First-principles data

| Compound | Symmetry | Case | Theory | Remark | Result |
|---|---|---|---|---|---|
| MoReS4 | - | sheet | r²SCAN | - | DOS near E<sub>F</sub> (about ±0.2 eV) 0.558 states/eV per atom |
| Ti3Nb2Cu5 | P3m1 | - | PET-OMat-S (machine-learned potential) | without LO-TO splitting | top zone-centre optical mode 251 cm-1 |
| Sn<sub>3</sub>Ge<sub>5</sub>S<sub>4</sub>Se<sub>4</sub> | - | nanosheet, +1% equibiaxial in-plane strain | GGA-PBEsol | - | directional harmonic mean hole mass ⟨1/m<sub>h</sub>*⟩⁻¹ 0.226 m0; strain energy 1.289 meV/atom; mean in-plane 2D stress (positive = tensile) 1.118 N/m |
| Sb2TiFeO6 | Pmm2 | - | RPBE | not the ground state | DOS near E<sub>F</sub> (about ±0.2 eV) 0.168 states/eV per atom; spin polarization near the Fermi level -84.25 %; max. atomic spin moment m<sub>s</sub> 3.413 μ_B |